{"compound": "β-Si3N4 (0001) facet functionalized with NH2 at 6.0/nm² and NH at 6.0/nm²", "system": "N atom (bonded to H, and to N of the surface; accepting 2 H bonds from N) of intact adsorbed NH, θ = 0.67 nm⁻²", "method": "HSE06 ΔSCF on r2SCAN+rVV10 geometries", "remark": "its lab check passed, but had no case like this; at best metastable, as a reacted form is lower", "core-level N 1s binding energy (from the vacuum level of the adsorbate-free surface, calibrated to one measured line) [eV]": 401.59, "core-level N 1s binding-energy shift (relative to the substrate's own line) [eV]": 1.15}
{"compound": "silanol-terminated SiO2 (α-cristobalite, (101) face) with 4.9 single ≡Si–OH sites per nm²", "system": "N atom (in C8H22HfN3; bonded to 2 C and Hf; one of 2 alike) of the adsorbed product of the step O-Hf(NEt2)3* + NH3 → O-Hf(NH2)(NEt2)2* + HNEt2 (earlier: Hf(NEt2)4 binds at O-H and loses NEt2 as HNEt2), θ = 0.61 nm⁻²", "method": "r2SCAN ΔSCF on r2SCAN+rVV10 geometries", "remark": "its lab check passed, but had no case like this; the product may have lower forms", "core-level N 1s binding energy (from the vacuum level of the adsorbate-free surface, calibrated to one measured line) [eV]": 402.69}